Simulation summary

HI on Cl-precovered Rh(111) (7.0 Cl/nm²) (surface cell area 1.01 nm²) was studied in optB88-vdW//rev-vdW-DF2 (remark: the same calculation in rev-vdW-DF2 missed its lab check on clean surfaces; an adsorbed state may be short-lived), where its adsorption energy E_ads (negative = bound) equals -0.43 eV and its E_ads − E_ads(clean surface), positive if weaker equals 0.34 eV.
SiH₃Cl on Si-terminated tetragonal WSi₂(112) with 9.6 preadsorbed Si atoms/nm² (surface cell area 1.24 nm²) was studied in RPBE//rev-vdW-DF2 (remark: the same calculation in rev-vdW-DF2 missed its lab check on clean surfaces), where its adsorption energy E_ads (negative = bound) equals 0.25 eV and its E_ads − E_ads(clean surface), positive if weaker equals 0.10 eV.
Within r2SCAN+rVV10, SiMe3Cl adsorbed on bare diamond(100), with symmetric dimers (2×1) (molecular adsorption, coverage 0.99 nm⁻²) (remark: this method missed its lab check; a lower magnetic state wasn't used; at best metastable, as a reacted form is lower in r2SCAN+rVV10) is found to have an adsorption energy (negative if bound) of -0.46 eV.
Within ωB97M-V//r2SCAN+rVV10, acetic acid adsorbed on β-Si3N4(0001) with 6.0 Si-H and 6.0 NH per nm² (coverage 0.67 per nm², intact) (remark: not checked against measurements) is found to have an adsorption energy (negative if bound) of -0.56 eV.
CoCl₂ adsorbed on the Si-terminated CoSi₂(111) surface pre-covered by 9.0 Cl nm⁻² (surface cell area 1.12 nm²) was studied in optB88-vdW//rev-vdW-DF2 (remark: the same calculation in rev-vdW-DF2 missed its lab check on clean surfaces; the surface itself rearranges; the layer rearranges into a higher form than its reference, and a lower one may exist; an adsorbed state may be short-lived; may include a further rebuilding of the surface), where its adsorption energy E_ads (negative = bound) equals -1.07 eV and its E_ads − E_ads(clean surface), positive if weaker equals 2.30 eV.
Within RPBE-D3//r2SCAN+rVV10, CHF₃ on amorphous HfO₂ with fluorine at 6.7 per nm² (molecular adsorption, coverage 0.84 nm⁻²) (remark: not checked against measurements; one small patch, and a learned potential made the glass; the surface is metastable, as it has a lower form) is found to have an adsorption energy (negative if bound) of -0.39 eV.
N₂H₄ on F-precovered Mo(321) (10.8 F/nm²) (surface cell area 1.11 nm²) was studied in rev-vdW-DF2 (remark: this method missed its lab check on clean surfaces; the layer rearranges into a higher form than its reference, and a lower one may exist), where its adsorption energy E_ads (negative = bound) equals -1.39 eV and its E_ads − E_ads(clean surface), positive if weaker equals 0.49 eV.
HfCp(NMe2)3 adsorbed on Ge(100)-(2×1), with one OH and one H on each dimer, and every OH on the same side of the row (molecular adsorption, coverage 0.78 nm⁻²) was studied in r2SCAN+rVV10 (remark: not checked against measurements; partly dissociated, with a bond stretched by over 18%; at best metastable, as a reacted form is lower in r2SCAN+rVV10), where its adsorption energy (negative if bound) equals -1.04 eV.
CH3NCH2 adsorbed on Al-terminated Al3Ta(110) precovered with 17.2 Al per nm² (1.4 nm² cell) was studied in r2SCAN+rVV10//rev-vdW-DF2 (remark: the same calculation in rev-vdW-DF2 missed its lab check on clean surfaces; the surface itself rearranges), where its adsorption energy E_ads (negative = bound) equals -1.76 eV and its E_ads − E_ads(clean surface), positive if weaker equals -0.10 eV.
Cl₂ on the bare (101̄0) surface of wurtzite ZnO (molecular adsorption, coverage 0.75 nm⁻²) was studied in RPBE-D3//r2SCAN+rVV10 (remark: not checked against measurements; at best metastable, as a reacted form is lower in r2SCAN+rVV10), where its adsorption energy (negative if bound) equals -0.70 eV.
CH₃OH adsorbed on Ru(0001) precovered with trimethylenemethane at 2.9 per nm² (1.02 nm² cell, tmm: trimethylenemethane) was studied in r2SCAN+rVV10//rev-vdW-DF2 (remark: the same calculation in rev-vdW-DF2 missed its lab check on clean surfaces), where its adsorption energy E_ads (negative = bound) equals -0.31 eV.
octafluorocyclobutane adsorbed on bare hexagonal La2O3(0001) (molecular adsorption, coverage 0.83 nm⁻²) was studied in HSE06-D3//r2SCAN+rVV10 (remark: not checked against measurements), where its adsorption energy (negative if bound) equals -0.51 eV.
pyridine adsorbed on a free monolayer of MoSe2 (molecular adsorption, coverage 0.66 nm⁻²) was studied in RPBE-D3//r2SCAN+rVV10 (remark: not checked against measurements), where its adsorption energy (negative if bound) equals -0.52 eV.
NF3 adsorbed on a free monolayer of WS2 (coverage 0.72 per nm², intact) was studied in r2SCAN+rVV10 (remark: not checked against measurements), where its adsorption energy (negative if bound) equals -0.18 eV.
Ni(iPr-amd)2 adsorbed on Al-terminated Ni2Al3(10-11) (iPr-amd: N,N'-diisopropylacetamidinate) was studied in RPBE//rev-vdW-DF2 (remark: the same calculation in rev-vdW-DF2 missed its lab check; some starts fell apart, so it may be short-lived), where its adsorption energy E_ads (negative = bound) equals -2.07 eV and its formation energy w.r.t. Ni(s) + CH₄(g) + NH₃(g) + H₂(g) equals 16.46 eV.
Within r2SCAN+rVV10, acetic acid adsorbed on α-quartz SiO2(10-10) with 7.6 vicinal silanols per nm² (molecular adsorption, coverage 0.76 nm⁻²) (remark: this method missed its lab check) is found to have an adsorption energy (negative if bound) of -0.82 eV.